DFT results

Q: What does r2SCAN ΔSCF on r2SCAN+rVV10 geometries give for a Br atom (in Br2HOSn; bonded to Sn; one of 2 alike) of the adsorbed product of the step O-SnBr3* + H2O → O-SnBr2(OH)* + HBr (earlier: SnBr4 binds at O-H and loses Br as HBr) on amorphous InGaZnO4 with 6.9 OH per nm² (coverage 0.86 per nm²) (remark: not checked against measurements; one small patch, and a learned potential made the glass; the surface is metastable, as it has a lower form; the product may have lower forms)?
A: The ΔBE(Br 3d5/2) vs. Br bonded to Sn in SnBr4(g) is -2.47 eV, the ΔBE_initial(Br 3d5/2) vs. Br bonded to Sn in SnBr4(g) is -1.63 eV and the final-state contribution to the Br 3d5/2 core-level shift relative to Br bonded to Sn in gas-phase SnBr4 is -0.84 eV.

Task: estimate the HSE06 ΔSCF on r2SCAN+rVV10 geometries result for a Br atom (in Br3Si; bonded to Si, and to Zr of the surface) of reacted SiBr4 (split into Br3Si (on O and Zr) and Br (on Zr)) on ZrO2(-111) (monoclinic, clean surface) (θ = 0.75 nm⁻²) (remark: not checked against measurements; other products may be lower).
Answer: ΔBE(Br 3d5/2) vs. Br bonded to Si in SiBr4(g) -0.71 eV

Task: estimate the PBEsol ΔSCF on r2SCAN+rVV10 geometries result for a Br atom (in Br2Sn; bonded to Sn; one of 2 alike) of the adsorbed product of the step O-H* + O-SnBr3* → (O)2SnBr2* + HBr (earlier: SnBr4 binds at O-H and loses Br as HBr) on a-SiO2 functionalized with OH at 4.1 groups/nm² (θ = 0.69 nm⁻²) (remark: not checked against measurements; one small patch, and a learned potential made the glass; the surface is metastable, as it has a lower form; the product may have lower forms).
Answer: ΔBE(Br 3d5/2) vs. Br bonded to Sn in SnBr4(g) -0.02 eV

Task: estimate the HSE06 ΔSCF on r2SCAN+rVV10 geometries result for a Br atom (no bond to the surface; accepting 2 H bonds from N, accepting 2 H bonds from O) of reacted HBr (split into Br (with no bond to the surface) and H (on O)) on AlN(10-10) with one OH on each surface Al atom and one H on each surface N atom (θ = 1.08 nm⁻²) (remark: not checked against measurements; the surface is metastable, as it has a lower form; other products may be lower).
Answer: ΔBE(Br 3d5/2) vs. Br bonded to H in HBr(g) -4.48 eV

Task: estimate the PBEsol ΔSCF on r2SCAN+rVV10 geometries result for a Br atom (bonded to Ti; one of 2 alike) of intact adsorbed TiBr4 on bare CoSi2(111), ending in a Si-Co-Si trilayer (coverage 0.91 per nm²) (remark: not checked against measurements; partly dissociated, with a bond stretched by over 18%; at best metastable, as a reacted form is lower).
Answer: BE(Br 3d5/2) + Φ(adsorbate-free surface) − BE(Br 3d5/2, Br bonded to Ti in TiBr4 gas) -2.20 eV

Q: What does HSE06 ΔSCF on r2SCAN+rVV10 geometries give for a Br atom (bonded to Zn of the surface; accepting 2 H bonds from S) of reacted HBr (split into Br (on Zn) and H (on S)) on zinc-blende ZnS(110), with one H2S for each top Zn, a third of them split into SH and H (coverage 0.82 per nm²) (remark: not checked against measurements; the surface is metastable, as it has a lower form; other products may be lower)?
A: The ΔBE(Br 3d5/2) vs. Br bonded to H in HBr(g) is -4.12 eV.

Q: What does PBEsol ΔSCF on r2SCAN+rVV10 geometries give for a Br atom (bonded to In of the surface; accepting an H bond from O) of reacted HBr (split into Br (on In) and H (on O)) on hydroxylated cubic bixbyite In2O3(111) (3.4 bridging OH/nm²) (θ = 0.56 nm⁻²) (remark: not checked against measurements; other products may be lower)?
A: The ΔBE(Br 3d5/2) vs. Br bonded to H in HBr(g) is -4.31 eV.

Q: What does r2SCAN ΔSCF on r2SCAN+rVV10 geometries give for a Br atom (in Br2Si; bonded to Si) of reacted SiBr4 (split into Br2Si (on Ir and O) and 2 × Br (on Ir)) on 0.25 ML O(fcc)/Ir(111)-(2×2) (θ = 0.98 nm⁻²) (remark: not checked against measurements; other products may be lower)?
A: The BE(Br 3d5/2) + Φ(adsorbate-free surface) − BE(Br 3d5/2, Br bonded to Si in SiBr4 gas) is -2.00 eV, the Br 3d5/2 BE shift, initial-state part (adsorbate-free surface WF added, reference: Br bonded to Si in gas-phase SiBr4) is 0.06 eV and the Br 3d5/2 BE shift due to final-state effects, referenced to Br bound to Si in SiBr4 vapor (WF of the adsorbate-free surface added to the BE) is -2.06 eV.